compound	symmetry	method	remark	result
KCN	C2/m	DFT (r2SCAN)	-	shear modulus 10 GPa; Young's modulus 26 GPa
MoSbS₄	#2	r2SCAN+rVV10	-	energy of formation -0.58 eV per atom
CaCu₃Tc₄O₁₂	#204	r2SCAN+U	the magnetic order is undecided	magnetisation 0.00 T
Mn₉C₂N₄	#136	r2SCAN+rVV10	-	calculated band gap 0.00 eV